First-principles data

With DFT (PBE), we obtain for Pb₂InNbO₆ (space group Amm2) a hole mass (harmonic mean over directions) of 0.733 m_e.
Calculations on elpasolite Rb₂NaYF₆ with r2SCAN meta-GGA (remark: doubtful) yield a hole mass (harmonic mean over directions) of 4.545 m_e.
Calculations on GaPO₄ (space group I4̄) (+3.6% uniaxial strain parallel to [110]) with rSCAN (remark: doubtful) yield a hole mass (harmonic mean over directions) of 4.948 m_e.
With r2SCAN meta-GGA, we obtain for LaBi2FeO6 (space group R3) (at 5 GPa) (remark: doubtful) a hole mass (harmonic mean over directions) of 2.042 m_e.
With RPBE, we obtain for Ca₂ZrTiO₆ (space group P4mm) (remark: doubtful) a hole mass (harmonic mean over directions) of 1.645 m_e.
Calculations on YAl₄N₅ (space group R3̄m) with DFT (PBE) yield a hole mass (harmonic mean over directions) of 0.445 m_e.
With optB88-vdW, we obtain for Cs2NaAlCl6 (space group Fm-3m) (remark: doubtful) a hole mass (harmonic mean over directions) of 1.644 m_e.
Calculations on Ba₂TiSnO₆ (space group Amm2) (uniaxially strained by +2.4% along [001], zero transverse strain) with DFT (PBEsol) (remark: doubtful) yield a hole mass (harmonic mean over directions) of 1.108 m_e.